Simulation summary

We ran HSE06 on the (010) surface plane of Fe3CoNi6 (space group P2_1/m, monoclinic) (4.0 Å thick) (remark: doubtful) and found that its electron work function is 4.61 eV.

We ran SevenNet-0 (machine-learned potential) on the (11-20) surface plane of Co2NiCu3 (space group P3m1, trigonal) (4.9 Å thick) and found that its specific surface energy is 1.86 J m⁻².

When the (010) surface plane of Mg2Cd3Se2Te3 (space group Imm2, orthorhombic) (8.9 Å thick) is calculated with PBEsol, the specific surface energy is 0.32 J m⁻².

We ran r²SCAN+rVV10 on the point defect Ta(Mo) in beta-ZrMo2O8 (1 in every 8 substituted) and found that its total magnetization of the cell is 1 μB and its largest atomic spin magnetic moment is 0.687 μB.

We ran BEEF-vdW on a 2D sheet of PbO (space group Pnma, orthorhombic) (2-layer) and found that its hole effective mass (harmonic mean over directions) is 2.660 m₀.

When the (110) surface plane of BaCuBi (space group I4_1md, tetragonal) (5.0 Å thick) is calculated with HSE06, the calculated band gap is 0.65 eV.

We ran HSE06 on the point defect O(N) (site 1 of 6) in Hf3Zr4CN6 (space group P1, triclinic) (1 in every 12 substituted) and found that its density of states within about 0.4 eV of the Fermi energy is 0.246 states/eV per atom.

We ran r²SCAN on Pd2CoCuIn8 (space group I4/mmm, tetragonal) and found that its volumetric mass density is 8.296 g cm⁻³, its average nearest-neighbour interatomic distance is 2.686 Å, its lattice parameter a is 6.297 Å, its unit-cell edge length c is 12.66 Å, its average distance d_avg from Co to the 8 nearest atoms is 2.663 Å and its average distance d_avg from Cu to the 8 nearest atoms is 2.739 Å.